Computed values

Y4PdAg2Ga (R-3m, No. 166), (10-10)-oriented surface, 5.8 Å film / HSE06 / density of states within about 0.2 eV of the Fermi level: 0.700 states/eV per atom
ZrTaV2Ge2 (P4mm, No. 99), point defect Hf_Zr, 1 in 4 / r2SCAN / substitution energy: 0.15 eV
Ti6ZnTe2 (P-62m), (10-10) surface, 12.2 Å film / r2SCAN / surface energy: 1.38 J/m²
NaCu3Hg2Ge2S8 (C2) / PET-MAD-S 1.6 (machine-learned potential) / shear modulus (Hill average): 21.87 GPa / Young's modulus (Hill average): 58.66 GPa / highest zone-centre vibration of the computed cell: 377.2 cm⁻¹ / energy of mixing from Na2HgGeS4 and Cu2HgGeS4 in the I-42m structure: 19.88 meV/atom / Poisson's ratio (Hill average): 0.341 / longitudinal speed of sound in a polycrystal: 4.250 km/s
Y5SnSe4 (I4/m) / LDA (remark: doubtful: it includes the strain energy of another functional's geometry) / energy of formation: -1.71 eV per atom
Ir2CoPt (R3m, No. 160), neutral point defect V_Ir (next to 9 Ir and 3 Pt), 36-atom cell / HSE06 / density of states within about 0.4 eV of the Fermi level: 0.598 states/eV per atom
SrCu2O2 (I41/amd), B substituting for Cu, 1 in 12 / r2SCAN / substitution energy: -0.48 eV
Cr3Si-type Nb3Pt, point defect Si_Pt, 1 in 8 / optB88-vdW / density of states within about 0.4 eV of the Fermi level: 0.984 states/eV per atom
HPbOI, P substituting for O in a sheet, 25% P / TASK / calculated widest gap near the Fermi level: 2.025 eV / calculated gap between filled and empty levels: 0.000 eV
Ti2Pd3 (Cmcm, No. 63), (110)-oriented surface, 4.4 Å film / HSE06 / density of states within about 0.2 eV of the Fermi level: 0.772 states/eV per atom
SrMg6Ga2 (P4/mmm, No. 123) / BEEF-vdW / density of states within about 0.4 eV of the Fermi level: 0.397 states/eV per atom
YPd2Sn (P63/mmc), neutral Pd interstitial, 32-atom cell, from the pure elements / HSE06 (remark: doubtful: it includes the strain energy of another functional's geometry) / defect formation energy: -0.46 eV
Zr2Zn3 (Fdd2), (110) surface, 7.7 Å film / PBEsol / work function: 3.41 eV
Tl2Cu2HfSe4 (C2/m, No. 12), neutral point defect V_Cu, 27-atom cell, from the pure elements / PBEsol / defect formation energy: 0.51 eV
La4Te7 (Cmm2, No. 35), neutral point defect V_Te (5-fold site), 33-atom cell, La-rich / LDA (remark: doubtful: it includes the strain energy of another functional's geometry) / defect formation energy: 1.28 eV
TeO3 (tellurium trioxide) (C2/m, No. 12) / r²SCAN+D3(BJ) / mean electron mass: 0.46 electron masses